First-principles data

vdW-DF gives Ge4SeS3 in Cm (remark: doubtful: it includes the strain energy of another functional's geometry) an energy relative to the composition-weighted average of GeS and GeSe in their P3m1 forms of 3.675 meV atom⁻¹.